DFT results

At the SevenNet-l3i5 (machine-learned potential) level, AlVO4 (space group C2/m, monoclinic) shows a bulk modulus of 141 GPa.
At the PBEsol level, Sr2Cu (space group Pnnm, orthorhombic) shows a bulk modulus of 20 GPa.